Calculations on TlCdSbCl$_{6}$(11$\bar{2}$0) surface (P312, No. 149) (10.2 Å thick film) with TASK yield a valence band maximum below the vacuum level of 7.32 eV.
With r2SCAN+D3(BJ)-ATM, we obtain for a neutral Al vacancy (next to 4 P) in Ga3Al3P4As2 (Cm) (36-atom cell, from the pure elements) (remark: doubtful: it includes the strain energy of another functional's geometry) a defect formation energy of 5.29 eV.
Calculations on the point defect Li$_{Rh}$ in A15 Nb$_{3}$Rh (1 out of 8) with OFR2 (remark: doubtful: it includes the strain energy of another functional's geometry) yield a substitutional energy of 2.68 eV.
Calculations on SrHgSn(11$\bar{2}$0) surface (P6$_{3}$mc, No. 186) (4.9 Å thick film) with hybrid DFT (HSE06) yield a valence band maximum below the vacuum level of 3.23 eV.
Calculations on CoNiPt$_{2}$ (P$\bar{1}$, No. 2) with EAM (force field) yield a V/N of 12.7 Å^3/atom.
With HISS, we obtain for a sheet of SrPb2O2Cl2 (C2/m) (2 layers) a theoretical VBM–CBM gap of 4.09 eV.
With PET-OMat-S (machine-learned potential), we obtain for the point defect Sb$_{Al}$ in Mn$_{2}$CoAl (F$\bar{4}$3m, No. 216) (1 out of 8) a substitutional energy of 1.24 eV.
With hybrid DFT (HSE06), we obtain for hexagonal close-packed tin(11$\bar{2}$0) surface (10.1 Å thick film) (remark: doubtful: it includes the strain energy of another functional's geometry) an E$_{surf}$ of 0.41 J/m². When Sn (phase not stated) is measured, the mean surface energy is 0.685 J/m² (at high temperature, zero creep).
Calculations on MgCuS$_{2}$(11$\bar{2}$0) surface (P3m1, No. 156) (5.7 Å thick film) with DFT (LDA) yield a DOS near E$_{F}$ (about ±0.2 eV) of 0.848 states/eV per atom.
With DFT (r2SCAN), we obtain for P substituting for C (next to 4 Si) in Ge3Si11C2 (P1) (1 in 4) a substitutional energy of -1.39 eV.
Calculations on V$_{7}$Mo$_{2}$(100) surface (C2/m, No. 12) (13.5 Å thick film) with DFT-PBEsol yield an E$_{surf}$ of 3.18 J/m².
With r2SCAN+SOC, we obtain for BaZnAlSi$_{2}$(100) surface (I$\bar{4}$m2, No. 119) (4.4 Å thick film) a work function φ of 3.31 eV.
Calculations on NbMoTi$_{2}$O$_{8}$ (C222, No. 21) with DFT (r2SCAN) yield a DOS near E$_{F}$ (about ±0.4 eV) of 0.230 states/eV per atom, a spin polarization near the Fermi level of 78.36 % and a maximum local spin moment of 2.187 μ_B.
Calculations on the (11-20) surface of BeZn2SeTe2 (P3m1) (4.1 Å film) with HISS yield a theoretical lowest direct band-gap energy E$_{dir}$ of 3.940 eV.
With SCAN, we obtain for the neutral point defect Vac$_{Mo}$ (site 2 of 2) in W$_{3}$Mo$_{4}$ (I4/mmm, No. 139) (35 atoms per supercell) a DOS near E$_{F}$ (about ±0.4 eV) of 0.529 states/eV per atom.
With HSEsol, we obtain for an atomically thin sheet of InSbSe (remark: doubtful) an EA of 3.73 eV.
With DFT (LDA), we obtain for an atomically thin sheet of MoSTe (Imm2, No. 44) (layer count 1) a valence band maximum below the vacuum level of 5.41 eV.
With DFT (r2SCAN), we obtain for pyrite-type GeN$_{2}$(001) surface (11.7 Å thick film) an E$_{surf}$ of 1.89 J/m².
Calculations on a neutral Sr vacancy in BaSrSi (Pnma) (24-atom cell, from the pure elements) with hybrid DFT (HSE06) (remark: doubtful: it includes the strain energy of another functional's geometry) yield a defect formation energy of 2.54 eV.
Calculations on LiPoO$_{2}$Br(001) surface (P2$_{1}$/m, No. 11) (7.2 Å thick film) with HISS yield a theoretical lowest direct band-gap energy E$_{dir}$ of 3.400 eV.
With SevenNet-l3i5 (machine-learned potential), we obtain for the point defect Sb$_{Ge}$ in Ba$_{4}$GeP (Fddd, No. 70) (1 out of 4) a substitutional energy of -1.33 eV.
Calculations on the neutral point defect Va$_{P}$ in VPO$_{4}$F (P$\bar{1}$, No. 2) (28-site supercell, all Δμ = 0 relative to the elemental phases) with DFT (r2SCAN) (remark: doubtful) yield a defect formation energy of 8.27 eV.
Calculations on IrRhZnSn(110) surface (F$\bar{4}$3m, No. 216) (8.8 Å thick film) with HSEsol yield a DOS near E$_{F}$ (about ±0.2 eV) of 0.414 states/eV per atom.
Calculations on Y$_{2}$ZrP$_{3}$(100) surface (I4/mmm, No. 139) (9.7 Å thick film) with vdW-DF3-opt1 yield a DOS near E$_{F}$ (about ±0.2 eV) of 0.278 states/eV per atom.
With HSEsol, we obtain for Fe$_{2}$Co$_{2}$PtNi(10$\bar{1}$0) surface (P$\bar{3}$m1, No. 164) (7.0 Å thick film) (remark: doubtful: the cells may differ in a second way, such as a distortion that only some of them made, so their differences needn't come from the stated change) a work function φ of 4.71 eV.
With DFT-PBEsol, we obtain for the neutral point defect O$_{i}$ in CoPd$_{6}$Zn (P4/mmm, No. 123) (32 atoms per supercell) (remark: doubtful) a total spin moment m$_{s}$ of the cell of 12.7 μ_B.
With DFT-PBEsol, we obtain for the neutral point defect Vac$_{N}$ in a sheet of CuC$_{3}$NH$_{4}$I (40 atoms per supercell) (remark: doubtful: the moment doesn't fit the electron count, so bands are partly filled on this k-mesh) a theoretical maximum gap around the Fermi energy of 1.171 eV and a theoretical electronic gap between occupied and empty levels of 0.000 eV.
With DFT-PBEsol, we obtain for Cs2TaBrCl3I2 (Fmm2) a VRH shear modulus G of 6.16 GPa, an aggregate Young's modulus Y (VRH) of 15.54 GPa, a Γ-point frequency of the computational cell's topmost phonon branch of 310.4 cm^-1, a Cs$_{2}$TaCl$_{4}$I$_{2}$–Cs$_{2}$TaBr$_{4}$I$_{2}$ mixing energy (I4/mmm endmembers as reference) of 1.215 meV/atom, an isotropic Poisson ratio (VRH) of 0.261 and an isotropic aggregate V$_{P}$ of 2.009 km s⁻¹.
Calculations on an atomically thin sheet of HfS$_{2}$Cl$_{2}$ (C2/m, No. 12) (2-layer stack) with HSE06+D3 yield an EA of 3.98 eV.
With DFT-PBEsol, we obtain for dinickel silicide (P$\bar{6}$2m, No. 189) a bulk modulus K of 221 GPa. In experiments on Ni2Si (Pbnm, Pnma), the bulk modulus is 147 GPa (third-order Birch-Murnaghan fit to 75 GPa, X-ray diffraction).
Calculations on NpPt(010) surface (Cmcm, No. 63) (20.6 Å thick film) with DFT (LDA) yield an E$_{surf}$ of 1.40 J/m².
Calculations on CsRbMg2P2 (P4mm) with DFT (LDA) (remark: doubtful: the result may owe much to the strain of another method's geometry) yield a theoretical VBM–CBM gap of 1.25 eV.